DFT results

crystal & space group & case & functional & remark & result & experimental value \\
\hline
Nb3VCr2Co2 & Cmmm & - & r2SCAN & - & ρ_calc 8.365 g cm⁻³; ⟨dNN⟩ 2.538 angstrom; a-axis length 6.155 angstrom; b lattice parameter 11.77 angstrom; unit-cell parameter c 6.043 angstrom & - \\
orthorhombic C₂N₂O₃ & #62 & - & PBEsol & - & computed energy gap 2.54 eV & - \\
orthorhombic TaNb₂As₃ & #71 & P = 3 GPa & r2SCAN & - & a-axis length 3.703 angstrom; b lattice parameter 5.199 angstrom; unit-cell parameter c 11.15 angstrom; ρ_calc 9.154 g cm⁻³; ⟨dNN⟩ 2.570 angstrom; ⟨dNN⟩ (As site, 6-fold coordination) 2.618 angstrom & - \\
rock-salt indium arsenide & - & - & HSE06 & - & N(E) within ~0.2 eV of EF 0.491 states/eV per atom; average Fermi velocity 8.738 10⁵ m/s & - \\
HgF & P63mc & - & r2SCAN+D4 & - & N(E) within ~0.2 eV of EF 0.265 states/eV per atom; average Fermi velocity 7.231 10⁵ m/s & - \\
tetragonal KGaGeO₄ & #82 & [110] axis strained uniaxially by -3% & HSE06 & - & computed direct band gap 3.847 eV & - \\
tetragonal BaCoO₂H & #123 & - & SCAN+rVV10 & - & formation energy per atom -1.62 eV/atom & - \\
monoclinic Mn₆ZnSn & #6 & - & MACE-MPA-0 (machine-learned potential) & doubtful; without LO-TO splitting & highest-frequency Γ mode without LO–TO splitting 217 cm-1 & - \\
YPd2Zn & Pmma & - & r2SCAN & - & average volume per atom 18.8 A^3/atom & - \\
hexagonal Fe₃SnTe₂ & #194 & - & rVV10+SOC & - & N(E) within ~0.4 eV of EF 0.784 states/eV per atom; maximum spin magnetic moment on a single atom 2.559 μ_B; highest atom-resolved orbital moment mL in absolute value 0.089 μ_B & - \\
monoclinic PdPt₂AsTe & #11 & - & WC & - & N(E) within ~0.2 eV of EF 0.481 states/eV per atom & - \\
rhombohedral LiYPo₂ & #166 & - & PBEsol & - & a-axis length 4.374 angstrom; unit-cell parameter c 21.40 angstrom; ρ_calc 7.219 g cm⁻³; ⟨dNN⟩ 3.071 angstrom & - \\
trigonal Hf₂VS₂Se₄ & #164 & uniaxial ε_[0001] = +1.6%, ε⊥ = 0 & LDA & - & total magnetic moment per atom 0.12 μ_B/atom & - \\
orthorhombic PbZrSe₃ & #62 & - & HSE03 & - & computed direct band gap 1.399 eV & - \\
Ru8Ga & I4/mmm & on the lattice of Cu8Ga & PBEsol & - & bulk elastic modulus 582 GPa & - \\
trigonal bismuth selenide & #159 & (101̄0) in-plane biaxial strain of +1% & r2SCAN & - & computed direct band gap 1.060 eV & unstrained Bi2Se3 (rhombohedral, R-3m): band gap 0.3 eV (single crystal) \\